Simulation summary

MoSTe, sheet by PBE0@PBE (remark: doubtful) -> ionisation energy 6.5 eV
tetragonal PdPt (P4/nmm), (100) surface, 6.9 Å thick film by LDA -> workfunction 5.3 eV